DFT results

Fe$_2$Pd$_5$ (space group Immm) was studied in PBEsol+DMFT, where its calculated band gap equals 0.00 eV.
TiFeCoGa (space group F-43m) was studied in AM05, where its volume equals 11.7 Å³/atom.